DFT results

Q: What does HSE06 on r2SCAN geometries give for an O atom (bonded to 4 In at 2.15 to 2.39 Å) in amorphous InGaZnO_x (In/Ga/Zn molar ratio 4/1/1) (defect-free, quenched sample 4) (remark: such values missed their lab check; a learned potential made the glass)?
A: The ¹⁷O quadrupolar coupling constant C_Q is 2.92 MHz.

Q: What does r2SCAN give for an O atom (bonded to 3 In and 1 Zn; 3.34 Å from the defect) at an O vacancy (charge 0; the missing O was bonded to 2 In and 1 Zn; nearest metals In at 1.4 Å, In at 2.1 Å, Zn at 2.2 Å, In at 3.2 Å and Zn at 3.3 Å) in amorphous InGaZnO_x (In/Ga/Zn molar ratio 5/1/3) (remark: such values missed their lab check; a learned potential made the glass)?
A: The ¹⁷O quadrupolar coupling constant C_Q is 3.23 MHz and the quadrupolar asymmetry is 0.70.

Task: estimate the r2SCAN result for an O atom (bonded to 2 In and 1 Ga; 3.75 Å from the defect) at interstitial H (charge -1; as a hydroxyl; nearest metals Ga at 2.5 Å, In at 2.8 Å, Zn at 3.1 Å, Ga at 3.2 Å and Zn at 5.4 Å) in low-density amorphous InGaZnO₄ (5.24 g/cm³) (remark: such values missed their lab check; a learned potential made the glass; it may ionize in a larger cell; metals trap two of the electrons, and in HSE06 such forms are almost never as stable as charge +1; includes a lasting rearrangement of the glass).
Answer: ¹⁷O quadrupolar coupling constant C_Q 4.38 MHz and quadrupolar asymmetry 0.85

Q: What does LAK on r2SCAN geometries give for an O atom (bonded to 2 In and 2 Zn; 3.89 Å from the defect) at an O vacancy holding two H (charge 0; as two H on metals; the missing O was bonded to 4 In; nearest metals In at 2.1 Å, In at 2.2 Å, In at 2.2 Å, In at 2.3 Å and Zn at 3.5 Å) in amorphous In-Zn mixed oxide with a molar In-to-Zn ratio of 1:1 (remark: such values missed their lab check; a learned potential made the glass)?
A: The ¹⁷O quadrupolar coupling constant C_Q is 1.80 MHz.